Calculated properties

Q: What does r²SCAN give for Cu at the (10-11)[1-210] symmetric tilt grain boundary in hcp Ru (one solute atom per 0.66 nm²) (remark: this method missed its lab check)?
A: The segregation energy from a substitutional site in bulk Ru (negative if bound) (most stable site) is -0.54 eV.